## trigonal Ga<sub>2</sub>InNi<sub>2</sub> [P-3m1]
r2SCAN results
PDOS(E<sub>F</sub>) of nickel 3d orbitals per eV per atom of Ni: 0.37
PDOS(E<sub>F</sub>) of indium 5s orbitals per eV per atom of In: 0.034
PDOS(E<sub>F</sub>) of indium 5p orbitals per eV per atom of In: 0.19
PDOS(E<sub>F</sub>) of gallium 4s orbitals per eV per atom of Ga: 0.040
PDOS(E<sub>F</sub>) of gallium 4p orbitals per eV per atom of Ga: 0.19

## tetragonal Sn<sub>6</sub>MgBa [P4/mmm]
r2SCAN results
CIELAB lightness L*: 82
colour parameter a*: -2
color parameter b*: 2
CIE 1976 a,b chroma: 3

## hexagonal AlInSc<sub>4</sub>N<sub>2</sub> [P-6m2]
r2SCAN results
PDOS(E<sub>F</sub>) of scandium 3d orbitals per eV per atom of Sc: 0.81
PDOS(E<sub>F</sub>) of indium 5s orbitals per eV per atom of In: 0.046
PDOS(E<sub>F</sub>) of indium 5p orbitals per eV per atom of In: 0.26
PDOS(E<sub>F</sub>) of aluminum 3p orbitals per eV per atom of Al: 0.32
PDOS(E<sub>F</sub>) of nitrogen 2p orbitals per eV per atom of N: 0.026

## triclinic C<sub>20</sub>H<sub>20</sub>CoN<sub>2</sub>O<sub>8</sub> [P-1]
HSE06 results
computed E<sub>g</sub> (direct): 2.65 eV

## rhombohedral In<sub>3</sub>CdNa<sub>3</sub>Cl<sub>8</sub> [R-3m]
r²SCAN+rVV10 results
m<sub>h</sub>* (ab plane): 5.0 m₀
m<sub>h</sub>* (∥ c): 0.64 m₀

## Na3UGe2Se6 [C2/m]
r²SCAN+rVV10 results
total magnetic moment per atom: 0.00 μ_B/atom

## monoclinic Au2InSnBi [C2/m]
r²SCAN+rVV10 results
real part of the dielectric constant at a wavelength of 633 nm: -17
imaginary part of the dielectric function at 633 nm: 25

## tetragonal PdRh<sub>3</sub>La<sub>2</sub>Sb<sub>4</sub> [P-4m2]
r2SCAN results
N(E<sub>F</sub>): 0.58 per eV per atom

## CsLu(SeO4)2 [P-3]
r2SCAN results
absolute value of the nuclear quadrupole coupling constant of lutetium: 361 MHz
highest nuclear quadrupole resonance frequency of lutetium: 77.4 MHz
selenium electric field gradient (V<sub>zz</sub>): -6.39 ×10²¹ V/m²
EFG asymmetry (Se): 0.00

## tetragonal SnNi<sub>4</sub>Ca<sub>2</sub>Ge<sub>3</sub> [P-4m2]
r2SCAN results
nearest-neighbour bond length d(Ni–Ge): 2.36 Å
nearest-neighbour bond length d(Ni–Sn): 2.50 Å
nearest-neighbour bond length d(Ca–Ni): 3.14 Å

## hexagonal Al<sub>3</sub>CrZr<sub>2</sub> [P6<sub>3</sub>/mmc]
r2SCAN results
volume dependence of the magnetic moment, ∂ln m/∂ln V: 0.75
bulk modulus (K): 115 GPa

## Ba2AuGa3Sn4 [P-4m2]
r2SCAN results
elastic shear modulus: 18.9 GPa
elastic modulus (E): 50.4 GPa
ν: 0.33
density: 7.11 g/cc
bulk modulus (K): 50.2 GPa
universal anisotropy index A^U: 1.8